First-principles data

We ran GGA-PBEsol on AgGeSb (space group P2₁3) (remark: doubtful) and found that its density of states within about 0.4 eV of the Fermi energy is 0.498 states/eV per atom.
We ran PET-OMat-S+D3(BJ) (machine-learned potential) on BiMgCaI (space group R3̄m) and found that its Voigt–Reuss–Hill shear modulus is 12.75 GPa, its Hill Young's modulus EH is 32.21 GPa, its C11 is 52.65 GPa, its C12 is 20.59 GPa, its C13 is 12.13 GPa and its C33 is 25.67 GPa.
When In₂ScN₃ (space group P3̄m1) ((0001)-plane biaxial strain: -2.25%) is calculated with GGA-PBEsol, the lowest zone-centre optic mode frequency (negative when imaginary) is 111.8 1/cm.
We ran HSE12s on NiIr₂Zr (space group P4/mmm) and found that its lowest zone-centre optic mode frequency (negative when imaginary) is 142.0 1/cm.
When La₂Mg (space group P4/mmm) is calculated with r2SCAN meta-GGA, the E_f is -0.07 eV atom⁻¹.
We ran r2SCAN+D3(BJ) on Ba2SrZn (space group P4/mmm) and found that its density of states within about 0.2 eV of the Fermi energy is 1.139 states/eV per atom and its average vF is 3.073 10⁵ m/s.
When B₃P₂Sb (space group P3m1) is calculated with DFT-LDA, the E_f is -0.02 eV atom⁻¹.
When Zn₃Rh₂PtZr₃ (space group P6̄2m) is calculated with AM05, the density of states within about 0.2 eV of the Fermi energy is 0.688 states/eV per atom.
When RbCsSb₂STe₃ (space group P1) is calculated with AM05, the average electron effective mass is 1.06 mₑ.
When Zn₂MgSeTe₂ (space group P3m1) is calculated with r2SCAN meta-GGA, the ρ_calc is 4.828 g/cm3, the average distance from each atom to its closest neighbor is 2.602 angstrom, the lattice parameter a is 4.287 angstrom, the cell parameter along the c axis is 10.57 angstrom and the mean Mg-site bond distance (CN = 4) is 2.681 angstrom.
We ran GGA-PBEsol on Al₂CoLaMg (space group P4/mmm) and found that its density of states within about 0.2 eV of the Fermi energy is 0.319 states/eV per atom, its Voigt–Reuss–Hill shear modulus is 56.71 GPa, its Hill Young's modulus EH is 137.4 GPa, its C11 is 209.5 GPa, its C12 is 21.50 GPa and its C13 is 16.26 GPa.
When strontium disilicide (SrSi₂) (space group P6₃mc) (keeping the BaSi₂ lattice) is calculated with GGA-PBEsol (remark: doubtful), the ab-plane electron-phonon resistivity at room temperature is 40.74 micro-ohm cm, the c-axis ρe-ph at room temperature is 31.73 micro-ohm cm, the electron-phonon coupling strength λ is 0.148 and the electron mean free path at room temperature is 19.37 nm.